First-principles data

1. non-crystalline InGaZnO4, Ga atom (bonded to 5 O; 3.59 Å from the defect) at an O vacancy holding one H (charge +1; as H on metal; the missing O was bonded to 1 In, 2 Ga and 1 Zn; nearest metals Zn at 2.0 Å, Ga at 2.2 Å, In at 2.3 Å, Zn at 3.3 Å and Ga at 3.4 Å): HSE06 on r2SCAN geometries (remark: such values missed their lab check; a learned potential made the glass; includes a lasting rearrangement of the glass) ⁷¹Ga quadrupolar coupling constant C_Q 15.9 MHz
2. amorphous Ga2O3, Ga atom (bonded to 4 O; 2.71 Å from the defect) at interstitial H (charge +1; as a hydroxyl; nearest metals Ga at 2.4 Å, Ga at 2.5 Å, Ga at 2.6 Å, Ga at 2.7 Å and Ga at 3.2 Å): LAK on r2SCAN geometries (remark: such values missed their lab check; a learned potential made the glass; the sign means little, as η is near 1) ⁷¹Ga quadrupolar coupling constant C_Q -10.8 MHz
3. amorphous indium gallium zinc oxide with an atomic ratio of In:Ga:Zn = 1:3:2, Ga atom (bonded to 4 O; 2.43 Å from the defect) at interstitial H (charge -1; as H on metal; nearest metals Zn at 1.6 Å, In at 2.1 Å, Ga at 2.4 Å, Ga at 3.1 Å and Ga at 3.2 Å): HSE06 on r2SCAN geometries (remark: such values missed their lab check; a learned potential made the glass; usually not the lowest form at this charge; includes a lasting rearrangement of the glass) ⁷¹Ga quadrupolar coupling constant C_Q -11.9 MHz
4. amorphous oxide of Ga and Zn in the atomic ratio 5:1, Ga atom (bonded to 4 O; 3.31 Å from the defect) at interstitial H (charge -1; as H on metal; nearest metals Ga at 1.6 Å, Ga at 2.5 Å, Ga at 2.8 Å, Ga at 3.0 Å and Ga at 3.3 Å): HSE06 on r2SCAN geometries (remark: such values missed their lab check; a learned potential made the glass; usually not the lowest form at this charge; the sign means little, as η is near 1) ⁷¹Ga quadrupolar coupling constant C_Q -7.2 MHz
5. amorphous indium gallium zinc oxide with an atomic ratio of In:Ga:Zn = 1:3:6, Ga atom (bonded to 5 O; 3.94 Å from the defect) at interstitial H (charge -1; as a hydroxyl; nearest metals Zn at 2.4 Å, Zn at 2.4 Å, Zn at 2.6 Å, Zn at 2.7 Å and In at 2.7 Å): HSE06 on r2SCAN geometries (remark: such values missed their lab check; a learned potential made the glass; it may ionize in a larger cell; metals trap two of the electrons, and in HSE06 such forms are almost never as stable as charge +1; the sign means little, as η is near 1) ⁷¹Ga quadrupolar coupling constant C_Q -13.6 MHz
6. amorphous indium gallium zinc oxide with an atomic ratio of In:Ga:Zn = 2:2:1, Ga atom (bonded to 5 O at 1.89 to 1.97 Å), melt-quench model no. 2, without defects: HSE06 on r2SCAN geometries (remark: such values missed their lab check; a learned potential made the glass) ⁷¹Ga quadrupolar coupling constant C_Q -15.2 MHz
7. amorphous In-Ga oxide (In:Ga = 1:1), Ga atom (bonded to 5 O; 3.65 Å from the defect) at interstitial H (charge +1; as a hydroxyl; nearest metals In at 2.6 Å, In at 2.7 Å, Ga at 2.8 Å, In at 2.8 Å and Ga at 2.9 Å): r2SCAN (remark: such values missed their lab check; a learned potential made the glass) ⁷¹Ga quadrupolar coupling constant C_Q -19.7 MHz, quadrupolar asymmetry 0.64